DFT results

1. Mo4SSeTe6 (space group Cm), neutral Te-on-Mo antisite (site 3 of 4), 24-atom cell: rVV10 computed electronic gap between occupied and empty levels 0.000 eV
2. Ge2SiSn (space group #115), neutral vacancy on the tin sublattice, supercell of 32 atoms: DFT-HSE06 computed electronic gap between occupied and empty levels 0.000 eV
3. Pb7SnS4Se4 (space group P2/m), neutral Se vacancy, 32-atom cell: DFT-PBEsol computed electronic gap between occupied and empty levels 0.000 eV
4. FeMg2O6Ta (space group #146), chlorine replacing oxygen (site 1 of 2), with 16.7% chlorine: DFT-HSE06 (remark: not the ground state) computed electronic gap between occupied and empty levels 3.530 eV, net spin magnetization integrated over the cell 4 μ_B, maximum atom-resolved spin moment 3.490 μ_B